Simulation summary

amorphous InGaZnO4, O atom (bonded to 2 In and 1 Zn; 2.82 Å from the defect) at interstitial H (charge -1; as H on metal; nearest metals Zn at 1.8 Å, In at 2.0 Å, Ga at 2.8 Å, Ga at 3.1 Å and In at 3.2 Å) | DFT-r2SCAN (remark: not checked against measurements; a learned potential made the glass; usually not the lowest form at this charge; without the cell's charged background, about 0.2 eV higher per unit of positive charge; with the core hole its sign may differ) | initial-state oxygen 1s core-electron binding energy minus its mean value in the film without defects -0.39 eV | initial-state chemical shift of the O 1s XPS binding energy from the same atom's defect-free value 0.25 eV
polar orthorhombic (Pca21) Hf0.5Zr0.5O2 with Er on 6.25% of the cation sites and compensating vacancies on 1.56% of the O sites, stress-free, one quasi-random Hf15Zr15Er2O63 cell, uniform polarization reversal with the polar and spacer layers swapping roles | HSE06 on r²SCAN+rVV10 geometries (remark: 4f levels left out) | computed band-gap energy (at the transition state) 5.22 eV
β-trisilicon tetranitride (P63/m), nitrogen monovacancy (V_N), charge 0, spin 1/2, on the N site with 3 Si at a mean 1.73 Å, about Cs symmetry, nucleus: Si with 3 N at 1.73 to 1.74 Å, with the most spin | DFT-HSE06 | spin density integrated over the atom's Voronoi cell 0.444 electrons | s contribution to the site's PAW-sphere spin magnetisation 0.086 electrons | integrated p spin density inside the atomic PAW sphere 0.141 electrons | d-orbital spin population in the atom's PAW sphere 0.011 electrons
gas-phase ion-pair dissociation e⁻ + HNCO → HNC⁺ + O⁻ + e⁻, parent molecule: isocyanic acid | ωB97M-V//ωB97X-D3(BJ) (remark: not checked against measurements) | reaction threshold energy from thermochemistry at 0 K 16.48 eV
α-cristobalite SiO2(101) surface with 4.9 single silanol groups per nm², C atom (in C8H14HfNO; bonded to H, 2 C and Hf; one of 5 alike) of the adsorbed product of the step O-Hf(C5H5)(NMe2)2* + MeOH → O-Hf(C5H5)(NMe2)(OMe)* + HNMe2 (earlier: HfCp(NMe2)3 binds at O-H and loses NMe2 as HNMe2), coverage 0.61 per nm² | r²SCAN+rVV10 (remark: the product may have lower forms) | C–H bond length 1.08 Å | bond length d(C-C) 1.42 Å | C–Hf bond length 2.49 Å | height above the topmost non-hydrogen atom of the adsorbate-free surface 2.4 Å
third intermediate in the aqueous cleavage of the Si-Ge bond of Si(OSiH3)3-GeH3 (a cluster model of SiGe under its native oxide) by F⁻, 3 further explicit waters, etchant at 1 mol/L, associative path; at this point: with the bond broken and a new group on the center | ωB97M-V/SMD//B3LYP-D4 | IAO atomic charge at the Si centre 1.90 e | q_IAO(leaving Ge) -0.37 e | new-bond Si–F Wiberg index 0.48
amorphous-phase HfO2, θ(F) = 6.7 nm⁻², reaction Hf(OCH3)3* + F* + CH3OH(g) → Hf(OCH3)4* + HF(g) at a top Hf atom (originally bonded to 5 F and 1 O), 1.19 nm² cell | HSE06-D3(BJ)//r²SCAN+rVV10 (remark: not checked against measurements; one patch of a glass that a learned potential made; the surface is metastable, as it has a lower form) | ΔE of ligand uptake 0.23 eV
pristine MgO(100), N atom (bonded to 2 C and Ti) of intact adsorbed Ti(NMe2)4, coverage 0.71 per nm² | PBEsol ΔSCF on r²SCAN+rVV10 geometries (remark: not checked against measurements) | ΔBE(N 1s) vs. N bonded to 2 C and Ti in Ti(NMe2)4(g) -0.73 eV